DFT results

Compound, Functional, net change in energy since the start [eV]
"Si: silicon with 1 N and 1 H added, and 3 Si removed, in charge state −2, structure ed9e70", r²SCAN, -0.81